1. LaLuAl2O6 (space group P-3m1), +0.75% biaxial strain in the (11-20) plane: r²SCAN mean atomic volume 12 Å³/atom